DFT results

gas-phase reaction Nb(tBu)F4 → NbF4 + tBu by a collision-limit estimate on PBE0-D3(BJ) (remark: not checked against measurements) => log10 k∞ (s⁻¹), upper bound, 200 °C -1.0, log10 k∞ (s⁻¹), upper bound, 300 °C 2.5, log10 k∞ (s⁻¹), upper bound, 400 °C 5.0
gas-phase reaction ZnHF → ZnH + F by a collision-limit estimate on ωB97M-V//PBE0-D3(BJ) (remark: not checked against measurements) => log10 k∞ (s⁻¹), upper bound, 200 °C -42.3, log10 k∞ (s⁻¹), upper bound, 300 °C -32.0, log10 k∞ (s⁻¹), upper bound, 400 °C -24.8
gas-phase reaction BMe2(NHiPr) → BMe2 + NHiPr by a collision-limit estimate on ωB97M-V//PBE0-D3(BJ) (remark: not checked against measurements) => log10 k∞ (s⁻¹), upper bound, 200 °C -40.4, log10 k∞ (s⁻¹), upper bound, 300 °C -29.7, log10 k∞ (s⁻¹), upper bound, 400 °C -22.2
gas-phase reaction [Zn(NCO)2]2 → 2 Zn(NCO)2 by a collision-limit estimate on r2SCAN-D4//PBE0-D3(BJ) (remark: not checked against measurements) => log10 k∞ (s⁻¹), upper bound, 200 °C 5.7, log10 k∞ (s⁻¹), upper bound, 300 °C 8.0, log10 k∞ (s⁻¹), upper bound, 400 °C 9.6
the gas-phase reaction SnMe3(NEtMe) → SnMe3 + NEtMe by a collision-limit estimate on ωB97M(2)//PBE0-D3(BJ) (remark: not checked against measurements) => log10 k∞ (s⁻¹), upper bound, 200 °C -10.4, log10 k∞ (s⁻¹), upper bound, 300 °C -5.1, log10 k∞ (s⁻¹), upper bound, 400 °C -1.5
gas-phase reaction SnMe3(SMe) → SnMe3 + SMe by a collision-limit estimate on CCSD(T)//PBE0-D3(BJ) (remark: not checked against measurements) => log10 k∞ (s⁻¹), upper bound, 200 °C -15.0, log10 k∞ (s⁻¹), upper bound, 300 °C -9.2, log10 k∞ (s⁻¹), upper bound, 400 °C -5.1
gas-phase reaction Cu(acac)(CNMe) → Cu(acac) + CNMe, CNMe: methyl isocyanide, acac: acetylacetonato by a collision-limit estimate on PBE0-D3(BJ) (remark: not checked against measurements) => log10 k∞ (s⁻¹), upper bound, 200 °C -2.1, log10 k∞ (s⁻¹), upper bound, 300 °C 1.4, log10 k∞ (s⁻¹), upper bound, 400 °C 3.8
gas-phase reaction ZrCl(OMe)3 → Zr(OMe)3 + Cl by a collision-limit estimate on PBE0-D3(BJ) (remark: not checked against measurements) => log10 k∞ (s⁻¹), upper bound, 200 °C -37.0, log10 k∞ (s⁻¹), upper bound, 300 °C -27.4, log10 k∞ (s⁻¹), upper bound, 400 °C -20.7
gas-phase reaction In(dmamp)3 → In(dmamp)2 + dmamp, dmamp: 1-dimethylamino-2-methyl-2-propoxo by a collision-limit estimate on PBE0-D3(BJ) (remark: not checked against measurements) => log10 k∞ (s⁻¹), upper bound, 200 °C -13.0, log10 k∞ (s⁻¹), upper bound, 300 °C -6.8, log10 k∞ (s⁻¹), upper bound, 400 °C -2.4
gas-phase reaction InMe2(tBu) → InMe2 + tBu by a collision-limit estimate on PBE0-D3(BJ) (remark: not checked against measurements) => log10 k∞ (s⁻¹), upper bound, 200 °C -2.7, log10 k∞ (s⁻¹), upper bound, 300 °C 1.1, log10 k∞ (s⁻¹), upper bound, 400 °C 3.7
gas-phase reaction WF2Cl4 → WFCl4 + F by a collision-limit estimate on ωB97M-V//PBE0-D3(BJ) (remark: not checked against measurements) => log10 k∞ (s⁻¹), upper bound, 200 °C -21.8, log10 k∞ (s⁻¹), upper bound, 300 °C -14.8, log10 k∞ (s⁻¹), upper bound, 400 °C -9.9
gas-phase reaction Sb(OMe)3 → Sb(OMe)2 + OMe by a collision-limit estimate on ωB97M-V//PBE0-D3(BJ) (remark: not checked against measurements) => log10 k∞ (s⁻¹), upper bound, 200 °C -15.7, log10 k∞ (s⁻¹), upper bound, 300 °C -9.7, log10 k∞ (s⁻¹), upper bound, 400 °C -5.5
gas-phase reaction FeCpMe(CO)2 → FeCpMe(CO) + CO by a collision-limit estimate on PBE0-D3(BJ) (remark: not checked against measurements) => log10 k∞ (s⁻¹), upper bound, 200 °C 5.2, log10 k∞ (s⁻¹), upper bound, 300 °C 7.6, log10 k∞ (s⁻¹), upper bound, 400 °C 9.4
gas-phase reaction Hf(NH2)3(NMe2) → Hf(NH2)2(NMe2) + NH2 by a collision-limit estimate on CCSD(T)//PBE0-D3(BJ) (remark: not checked against measurements; a structure keeps a stray imaginary mode) => log10 k∞ (s⁻¹), upper bound, 200 °C -30.2, log10 k∞ (s⁻¹), upper bound, 300 °C -21.8, log10 k∞ (s⁻¹), upper bound, 400 °C -15.9
the gas-phase reaction Si(NMe2)3(OEt) → Si(NMe2)3 + OEt by a collision-limit estimate on PBE0-D3(BJ) (remark: not checked against measurements) => log10 k∞ (s⁻¹), upper bound, 200 °C -31.2, log10 k∞ (s⁻¹), upper bound, 300 °C -22.0, log10 k∞ (s⁻¹), upper bound, 400 °C -15.6
gas-phase reaction Ti(MeCp)I3 → Ti(MeCp)I2 + I by a collision-limit estimate on ωB97M-V//PBE0-D3(BJ) (remark: not checked against measurements; unsure, as CCSD(T) disagrees) => log10 k∞ (s⁻¹), upper bound, 200 °C -2.0, log10 k∞ (s⁻¹), upper bound, 300 °C 1.4, log10 k∞ (s⁻¹), upper bound, 400 °C 3.8
gas-phase reaction Rh(MeCp)(C4H6) → Rh(MeCp) + butadiene, C4H6: butadiene by a collision-limit estimate on CCSD(T)//PBE0-D3(BJ) (remark: not checked against measurements) => log10 k∞ (s⁻¹), upper bound, 200 °C -18.4, log10 k∞ (s⁻¹), upper bound, 300 °C -11.6, log10 k∞ (s⁻¹), upper bound, 400 °C -6.8
gas-phase reaction W(OiPr)6 → W(OiPr)5 + OiPr by a collision-limit estimate on ωB97M(2)//PBE0-D3(BJ) (remark: not checked against measurements) => log10 k∞ (s⁻¹), upper bound, 200 °C -14.9, log10 k∞ (s⁻¹), upper bound, 300 °C -8.5, log10 k∞ (s⁻¹), upper bound, 400 °C -3.9
gas-phase reaction WF5(OMe) → WF5 + OMe by a collision-limit estimate on PBE0-D3(BJ) (remark: not checked against measurements) => log10 k∞ (s⁻¹), upper bound, 200 °C -20.7, log10 k∞ (s⁻¹), upper bound, 300 °C -13.7, log10 k∞ (s⁻¹), upper bound, 400 °C -8.8
the gas-phase reaction CoCp(CO)(N2) → CoCp(N2) + CO by a collision-limit estimate on ωB97M(2)//PBE0-D3(BJ) (remark: not checked against measurements; far from the other functionals; a ground state's spin is unsure) => log10 k∞ (s⁻¹), upper bound, 200 °C -10.8, log10 k∞ (s⁻¹), upper bound, 300 °C -5.7, log10 k∞ (s⁻¹), upper bound, 400 °C -2.1
gas-phase reaction Hf(NMe2)3(dmae) → Hf(NMe2)3 + dmae, dmae: 2-dimethylaminoethoxo by a collision-limit estimate on ωB97M(2)//PBE0-D3(BJ) (remark: not checked against measurements) => log10 k∞ (s⁻¹), upper bound, 200 °C -39.2, log10 k∞ (s⁻¹), upper bound, 300 °C -28.6, log10 k∞ (s⁻¹), upper bound, 400 °C -21.2
gas-phase reaction [GaCl2(NEt2)]2 → 2 GaCl2(NEt2) by a collision-limit estimate on ωB97M-V//PBE0-D3(BJ) (remark: not checked against measurements) => log10 k∞ (s⁻¹), upper bound, 200 °C -5.4, log10 k∞ (s⁻¹), upper bound, 300 °C -0.9, log10 k∞ (s⁻¹), upper bound, 400 °C 2.3
the gas-phase reaction HfCl3(OiPr) → HfCl2(OiPr) + Cl by a collision-limit estimate on CCSD(T)//PBE0-D3(BJ) (remark: not checked against measurements) => log10 k∞ (s⁻¹), upper bound, 200 °C -39.3, log10 k∞ (s⁻¹), upper bound, 300 °C -29.6, log10 k∞ (s⁻¹), upper bound, 400 °C -22.7
gas-phase reaction SiMe2(OH)2 → SiMe(OH)2 + Me by a collision-limit estimate on ωB97M-V//PBE0-D3(BJ) (remark: not checked against measurements) => log10 k∞ (s⁻¹), upper bound, 200 °C -25.8, log10 k∞ (s⁻¹), upper bound, 300 °C -18.0, log10 k∞ (s⁻¹), upper bound, 400 °C -12.5
gas-phase reaction InMe2(OMe) → InMe2 + OMe by a collision-limit estimate on PBE0-D3(BJ) (remark: not checked against measurements) => log10 k∞ (s⁻¹), upper bound, 200 °C -15.5, log10 k∞ (s⁻¹), upper bound, 300 °C -9.5, log10 k∞ (s⁻¹), upper bound, 400 °C -5.3
gas-phase reaction Te(SMe)2 → Te(SMe) + SMe by a collision-limit estimate on ωB97M-V//PBE0-D3(BJ) (remark: not checked against measurements) => log10 k∞ (s⁻¹), upper bound, 200 °C -3.9, log10 k∞ (s⁻¹), upper bound, 300 °C 0.1, log10 k∞ (s⁻¹), upper bound, 400 °C 2.8
gas-phase reaction GaCl2(NC4H8) → GaCl2 + NC4H8, NC4H8: pyrrolidino by a collision-limit estimate on ωB97M-V//PBE0-D3(BJ) (remark: not checked against measurements) => log10 k∞ (s⁻¹), upper bound, 200 °C -13.4, log10 k∞ (s⁻¹), upper bound, 300 °C -7.6, log10 k∞ (s⁻¹), upper bound, 400 °C -3.5
gas-phase reaction InH2(vinyl) → InH2 + vinyl by a collision-limit estimate on PBE0-D3(BJ) (remark: not checked against measurements) => log10 k∞ (s⁻¹), upper bound, 200 °C -14.1, log10 k∞ (s⁻¹), upper bound, 300 °C -8.5, log10 k∞ (s⁻¹), upper bound, 400 °C -4.6
gas-phase reaction ClF3 → ClF2 + F by a collision-limit estimate on PBE0-D3(BJ) (remark: not checked against measurements) => log10 k∞ (s⁻¹), upper bound, 200 °C -3.1, log10 k∞ (s⁻¹), upper bound, 300 °C 0.5, log10 k∞ (s⁻¹), upper bound, 400 °C 3.0
gas-phase reaction IrCp(C2H4)2 → IrCp(C2H4) + C2H4 by a collision-limit estimate on CCSD(T)//PBE0-D3(BJ) (remark: not checked against measurements) => log10 k∞ (s⁻¹), upper bound, 200 °C -3.7, log10 k∞ (s⁻¹), upper bound, 300 °C 0.2, log10 k∞ (s⁻¹), upper bound, 400 °C 2.9
gas-phase reaction Si(NMe2)3 → Si(NMe2)2 + NMe2 by a collision-limit estimate on r2SCAN-D4//PBE0-D3(BJ) (remark: not checked against measurements) => log10 k∞ (s⁻¹), upper bound, 200 °C -3.1, log10 k∞ (s⁻¹), upper bound, 300 °C 0.7, log10 k∞ (s⁻¹), upper bound, 400 °C 3.4
gas-phase reaction IrCl(cod) → IrCl + cod, cod: 1,5-cyclooctadiene by a collision-limit estimate on ωB97M-V//PBE0-D3(BJ) (remark: not checked against measurements; unsure, as CCSD(T) disagrees; spin-orbit coupling is treated only roughly) => log10 k∞ (s⁻¹), upper bound, 200 °C -24.1, log10 k∞ (s⁻¹), upper bound, 300 °C -16.5, log10 k∞ (s⁻¹), upper bound, 400 °C -11.1